Simulation summary

- Sc4Pd2AuGa (R-3m): DFT (PBEsol) (remark: without LO-TO splitting) top zone-centre optical mode 233 1/cm
- MnPt5Ni6 (#65): DFT (PBEsol) (remark: without LO-TO splitting) top zone-centre optical mode 254 1/cm